Computed values

According to dielectric-dependent range-separated hybrid r2SCAN, Ta on Mo's site in free-standing monolayer 2H-MoS2 has a most stable charge with Fermi level in mid gap of -1 e, a highest stable charge of 1 e and a lowest stable charge of -1 e.